First-principles data

| Formula | Symmetry | Case | Method | Remark | Result |
|---|---|---|---|---|---|
| Y2P2TeSe | P-1, #2 | - | DFT-r2SCAN | - | N(E) within ~0.4 eV of E_F 0.200 states/eV per atom; alloy formation enthalpy from the P21/m parent compounds YPSe and YPTe 32.33 meV per atom |
| NiRh3Ag2Cu6 | I4mm, #107 | - | DFT-PBEsol | - | N(E) within ~0.4 eV of E_F 1.084 states/eV per atom; spin polarization near the Fermi level -11.36 %; maximum atom-resolved spin moment 0.323 Bohr magnetons; alloy formation enthalpy from the P4/mmm parent compounds Rh2AgCu3 and Ni2AgCu3 3.312 meV per atom |
| V2MoSi | Ama2, #40 | neutral molybdenum vacancy (Vac_{Mo}), 32-atom cell | r2SCAN+SOC | - | N(E) within ~0.4 eV of E_F 0.722 states/eV per atom |
| HfCo2Ga | P4/mmm, #123 | gold on the cobalt site (Au_{Co}), 1 in 16 | DFT-r2SCAN | doubtful: the average over energy may be far from the value at the Fermi level itself, and can even change the other way | N(E) within ~0.4 eV of E_F 0.667 states/eV per atom |
| InGaAlB2Sb5 | Cm, #8 | - | DFT (LDA) | - | N(E) within ~0.4 eV of E_F 0.063 states/eV per atom |
| Ti2WGe2 | P4/mbm, #127 | hafnium on the titanium site (Hf_{Ti}), 1 in 12 | r2SCAN+rVV10 | - | N(E) within ~0.4 eV of E_F 0.404 states/eV per atom |
| Pt7Cu | Fm-3m, #225 | palladium on the platinum site (Pd_{Pt}) (next to 12 Pt), 1 in 28 | r2SCAN+rVV10 | - | N(E) within ~0.4 eV of E_F 1.106 states/eV per atom |
| NiAs-type TiS | - | - | MS-PBEl | - | N(E) within ~0.4 eV of E_F 0.578 states/eV per atom |
| Hf4TaSe10 | P-3m1, #164 | - | HSE06+D3(BJ) | - | N(E) within ~0.4 eV of E_F 0.169 states/eV per atom |
| TiTa2Fe3 | P4/mmm | - | OFR2 | - | N(E) within ~0.4 eV of E_F 0.713 states/eV per atom; spin polarization near the Fermi level 58.13 %; maximum atom-resolved spin moment 1.236 Bohr magnetons |
| ScTi2Pt9 | P4/mmm | neutral H interstitial, 24-atom cell | BEEF-vdW | - | N(E) within ~0.4 eV of E_F 0.385 states/eV per atom |
| PdAgO3 | Cmmm, #65 | neutral antisite silver on the palladium sublattice (Ag_{Pd}), 30-atom cell | DFT-r2SCAN | doubtful: the average over energy may be far from the value at the Fermi level itself, and can even change the other way | N(E) within ~0.4 eV of E_F 0.405 states/eV per atom |